Calculated properties

PET-OMat-S (machine-learned potential) gives an yttrium-for-barium substitution in orthorhombic BaTiO3 (substituted fraction x = 1/8) a substitution energy of -0.63 eV.